Simulation summary

r2SCAN meta-GGA gives LiBeBO3 (P-6c2, hexagonal) a formation energy of -2.63 eV/atom.